Compound	Space group	Case	Theory	Result
Bi<sub>2</sub>RuFeO<sub>6</sub>	R3	-0.5% biaxial strain parallel to (0001)	PET-OMat-S (machine-learned potential)	energy relative to the unstrained cell 0.457 meV/atom; mean in-plane stress, positive in tension -1.117 GPa
InPb	Pm-3m	-	DFT (PBEsol)	density of states within about 0.2 eV of the Fermi level 0.486 states/eV per atom; mean Fermi velocity 13.17 10⁵ m/s; elastic constant C11 41.32 GPa; elastic constant C12 47.83 GPa; elastic constant C44 15.03 GPa